r2SCAN + Boltzmann transport with a constant mean free path predicts that CaNiGa2 (Cmcm) (r²SCAN meta-GGA geometry, axes labelled b, c, a from longest to shortest) (remark: not checked against measurements) has a [ρ(B) − ρ(0)]/ρ(0) (orbital, B ⊥ J, mean of three axes, Bλ = 100 T nm) of 1.9 %, a [ρ(B) − ρ(0)]/ρ(0) (orbital, B ⊥ J, mean of three axes, Bλ = 1000 T nm) of 42 %, an orbital magnetoresistance with field parallel to current (average of three axes, B times mean free path = 100 T nm) of 0.48 % and an orbital magnetoresistance with field parallel to current (average of three axes, B times mean free path = 1000 T nm) of 12 %.
r2SCAN+SOC + Boltzmann transport with a constant mean free path predicts that La2C2Cl (C2/c) (crystal structure from r²SCAN, cell edges b, c, a in order of increasing length) (remark: not checked against measurements) has a [ρ(B) − ρ(0)]/ρ(0) (orbital, B ⊥ J, mean of three axes, Bλ = 100 T nm) of 1.4 %, a [ρ(B) − ρ(0)]/ρ(0) (orbital, B ⊥ J, mean of three axes, Bλ = 1000 T nm) of 39 %, an orbital magnetoresistance with field parallel to current (average of three axes, B times mean free path = 100 T nm) of 1.4 % and an orbital magnetoresistance with field parallel to current (average of three axes, B times mean free path = 1000 T nm) of 33 %.
r2SCAN + Boltzmann transport with a constant mean free path gives B19 WIr (Pmma) (r2SCAN structure, axes b < a < c) (remark: not checked against measurements) a [ρ(B) − ρ(0)]/ρ(0) (orbital, B ⊥ J, mean of three axes, Bλ = 100 T nm) of 0.87 %, a [ρ(B) − ρ(0)]/ρ(0) (orbital, B ⊥ J, mean of three axes, Bλ = 1000 T nm) of 22 %, an orbital magnetoresistance with field parallel to current (average of three axes, B times mean free path = 100 T nm) of 0.26 % and an orbital magnetoresistance with field parallel to current (average of three axes, B times mean free path = 1000 T nm) of 5.5 %.
PBEsol + Boltzmann transport with a constant mean free path gives tetragonal YC2 (I4/mmm) (relaxed using the r2SCAN functional) (remark: not checked against measurements) a [ρ(B) − ρ(0)]/ρ(0) (orbital, B ⊥ J, mean of three axes, Bλ = 100 T nm) of 0.90 %, a [ρ(B) − ρ(0)]/ρ(0) (orbital, B ⊥ J, mean of three axes, Bλ = 1000 T nm) of 14 %, an orbital magnetoresistance with field parallel to current (average of three axes, B times mean free path = 100 T nm) of 0.17 % and an orbital magnetoresistance with field parallel to current (average of three axes, B times mean free path = 1000 T nm) of 3.4 %.
r2SCAN + Boltzmann transport with a constant mean free path gives Zr5ZnSn3 (P6_3/mcm) (relaxed using the r2SCAN functional) (remark: not checked against measurements) a [ρ(B) − ρ(0)]/ρ(0) (orbital, B ⊥ J, mean of three axes, Bλ = 100 T nm) of 3.3 %, a [ρ(B) − ρ(0)]/ρ(0) (orbital, B ⊥ J, mean of three axes, Bλ = 1000 T nm) of 75 %, an orbital magnetoresistance with field parallel to current (average of three axes, B times mean free path = 100 T nm) of 1.9 % and an orbital magnetoresistance with field parallel to current (average of three axes, B times mean free path = 1000 T nm) of 32 %.
PBEsol + Boltzmann transport with a constant mean free path predicts that rutile PtO2 (relaxed using the r2SCAN functional) (remark: not checked against measurements; it has a gap, or nearly one, in some functional, so may be no metal; the lattice has imaginary phonons at 295 K in one or more functionals) has a [ρ(B) − ρ(0)]/ρ(0) (orbital, B ⊥ J, mean of three axes, Bλ = 100 T nm) of 1.8 %, a [ρ(B) − ρ(0)]/ρ(0) (orbital, B ⊥ J, mean of three axes, Bλ = 1000 T nm) of 44 %, an orbital magnetoresistance with field parallel to current (average of three axes, B times mean free path = 100 T nm) of 0.93 % and an orbital magnetoresistance with field parallel to current (average of three axes, B times mean free path = 1000 T nm) of 16 %.
r2SCAN + Boltzmann transport with a constant mean free path gives chalcopyrite TlCuSe2 (relaxed using the r2SCAN functional) (remark: not checked against measurements; its Fermi surface is small, so slight doping could change this greatly; it has a gap, or nearly one, in some functional, so may be no metal) a [ρ(B) − ρ(0)]/ρ(0) (orbital, B ⊥ J, mean of three axes, Bλ = 100 T nm) of 7.3 %, a [ρ(B) − ρ(0)]/ρ(0) (orbital, B ⊥ J, mean of three axes, Bλ = 1000 T nm) of 290 %, an orbital magnetoresistance with field parallel to current (average of three axes, B times mean free path = 100 T nm) of 1.6 % and an orbital magnetoresistance with field parallel to current (average of three axes, B times mean free path = 1000 T nm) of 12 %.
r2SCAN + Boltzmann transport with a constant mean free path predicts that ScNi2In (Fm-3m) (r2SCAN structure) (remark: not checked against measurements) has a [ρ(B) − ρ(0)]/ρ(0) (orbital, B ⊥ J, mean of three axes, Bλ = 100 T nm) of 0.82 %, a [ρ(B) − ρ(0)]/ρ(0) (orbital, B ⊥ J, mean of three axes, Bλ = 1000 T nm) of 26 %, an orbital magnetoresistance with field parallel to current (average of three axes, B times mean free path = 100 T nm) of 0.27 % and an orbital magnetoresistance with field parallel to current (average of three axes, B times mean free path = 1000 T nm) of 7.5 %.
r2SCAN + Boltzmann transport with a constant mean free path predicts that L10 PtZn (P4/mmm) (r2SCAN structure) (remark: not checked against measurements) has a [ρ(B) − ρ(0)]/ρ(0) (orbital, B ⊥ J, mean of three axes, Bλ = 100 T nm) of 0.37 %, a [ρ(B) − ρ(0)]/ρ(0) (orbital, B ⊥ J, mean of three axes, Bλ = 1000 T nm) of 17 %, an orbital magnetoresistance with field parallel to current (average of three axes, B times mean free path = 100 T nm) of 0.078 % and an orbital magnetoresistance with field parallel to current (average of three axes, B times mean free path = 1000 T nm) of 1.7 %.
LAK + Boltzmann transport with a constant mean free path gives Lu5Ge3C (P6_3/mcm) (relaxed using the r2SCAN functional) (remark: not checked against measurements) a [ρ(B) − ρ(0)]/ρ(0) (orbital, B ⊥ J, mean of three axes, Bλ = 100 T nm) of 3.0 %, a [ρ(B) − ρ(0)]/ρ(0) (orbital, B ⊥ J, mean of three axes, Bλ = 1000 T nm) of 65 %, an orbital magnetoresistance with field parallel to current (average of three axes, B times mean free path = 100 T nm) of 1.5 % and an orbital magnetoresistance with field parallel to current (average of three axes, B times mean free path = 1000 T nm) of 22 %.
PBEsol + Boltzmann transport with a constant mean free path predicts that Zr2Ni2Sn (P4_2/mnm) (relaxed using the r2SCAN functional) (remark: not checked against measurements) has a [ρ(B) − ρ(0)]/ρ(0) (orbital, B ⊥ J, mean of three axes, Bλ = 100 T nm) of 3.0 %, a [ρ(B) − ρ(0)]/ρ(0) (orbital, B ⊥ J, mean of three axes, Bλ = 1000 T nm) of 82 %, an orbital magnetoresistance with field parallel to current (average of three axes, B times mean free path = 100 T nm) of 1.1 % and an orbital magnetoresistance with field parallel to current (average of three axes, B times mean free path = 1000 T nm) of 21 %.
LAK + Boltzmann transport with a constant mean free path gives Ta5Ga3 (I4/mcm) (relaxed using the r2SCAN functional) (remark: not checked against measurements) a [ρ(B) − ρ(0)]/ρ(0) (orbital, B ⊥ J, mean of three axes, Bλ = 100 T nm) of 4.0 %, a [ρ(B) − ρ(0)]/ρ(0) (orbital, B ⊥ J, mean of three axes, Bλ = 1000 T nm) of 83 %, an orbital magnetoresistance with field parallel to current (average of three axes, B times mean free path = 100 T nm) of 2.2 % and an orbital magnetoresistance with field parallel to current (average of three axes, B times mean free path = 1000 T nm) of 34 %.
LAK + Boltzmann transport with a constant mean free path gives covellite CuS (relaxed using the r2SCAN functional) (remark: not checked against measurements) a [ρ(B) − ρ(0)]/ρ(0) (orbital, B ⊥ J, mean of three axes, Bλ = 100 T nm) of 0.87 %, a [ρ(B) − ρ(0)]/ρ(0) (orbital, B ⊥ J, mean of three axes, Bλ = 1000 T nm) of 29 %, an orbital magnetoresistance with field parallel to current (average of three axes, B times mean free path = 100 T nm) of 0.56 % and an orbital magnetoresistance with field parallel to current (average of three axes, B times mean free path = 1000 T nm) of 6.1 %.
LAK + Boltzmann transport with a constant mean free path predicts that TlMo6S8 (R-3) (r2SCAN structure) (remark: not checked against measurements) has a [ρ(B) − ρ(0)]/ρ(0) (orbital, B ⊥ J, mean of three axes, Bλ = 100 T nm) of 2.6 %, a [ρ(B) − ρ(0)]/ρ(0) (orbital, B ⊥ J, mean of three axes, Bλ = 1000 T nm) of 58 %, an orbital magnetoresistance with field parallel to current (average of three axes, B times mean free path = 100 T nm) of 1.6 % and an orbital magnetoresistance with field parallel to current (average of three axes, B times mean free path = 1000 T nm) of 34 %.
LAK + Boltzmann transport with a constant mean free path predicts that BaAg (Pnma) (crystal structure from r²SCAN, cell edges b, c, a in order of increasing length) (remark: not checked against measurements) has a [ρ(B) − ρ(0)]/ρ(0) (orbital, B ⊥ J, mean of three axes, Bλ = 100 T nm) of 3.3 %, a [ρ(B) − ρ(0)]/ρ(0) (orbital, B ⊥ J, mean of three axes, Bλ = 1000 T nm) of 92 %, an orbital magnetoresistance with field parallel to current (average of three axes, B times mean free path = 100 T nm) of 1.9 % and an orbital magnetoresistance with field parallel to current (average of three axes, B times mean free path = 1000 T nm) of 35 %.
PBEsol + Boltzmann transport with a constant mean free path predicts that CaNiH3 (Pm-3m) (r2SCAN structure) (remark: not checked against measurements) has a [ρ(B) − ρ(0)]/ρ(0) (orbital, B ⊥ J, mean of three axes, Bλ = 100 T nm) of 0.38 %, a [ρ(B) − ρ(0)]/ρ(0) (orbital, B ⊥ J, mean of three axes, Bλ = 1000 T nm) of 14 %, an orbital magnetoresistance with field parallel to current (average of three axes, B times mean free path = 100 T nm) of 0.056 % and an orbital magnetoresistance with field parallel to current (average of three axes, B times mean free path = 1000 T nm) of 0.80 %.